Q: What does ωB97X-D3(BJ) give for the homogeneous gas reaction in which RhH(CO)3 oxidatively adds H2O to afford RhH2(OH)(CO)3 (remark: a species has a lower, rearranged form)?
A: The interatomic distance of the former O–H bond in the product is 2.53 Å, the Mayer bond order (MBO) of the cleaved O–H bond in the product is 0.00, the new Rh–O bond length in the product is 2.02 Å, the Rh-O Mayer BO (bond formed, product) is 0.81, the new Rh–H bond length in the product is 1.56 Å and the Rh-H Mayer BO (bond formed, product) is 0.87.